Simulation summary

Q: What does DFT-HSE06 give for interstitial-type O defect near the boundary of non-crystalline Al2O3 on non-crystalline SiO2 (z = 0.9 Å into a-Al2O3 (z = 0 at interface 2), nearest bonded atoms 4 Al at q = +2 and 4 Al at q = -2) (remark: one site in one model; the defect moves or rebonds away from this site; this method missed its lab check)?
A: The (0/-2) charge transition level above the VBM of amorphous Al2O3 is 1.42 eV, the EC − Et (0/-2, a-Al2O3) is 4.01 eV, the (0/-2) charge transition level above the VBM of amorphous SiO2 is 1.91 eV and the EC − Et (0/-2, a-SiO2) is 5.56 eV.